Simulation summary

tetragonal V3Mn2Fe(101) surface (P4/mmm, No. 123), 10.8 Å thick layer / DFT-r2SCAN (remark: doubtful) / work function: 3.71 eV
hexagonal TiNiGa(10-10) surface (P-62m, No. 189), 17.4 Å thick layer / DFT-r2SCAN / work function: 4.24 eV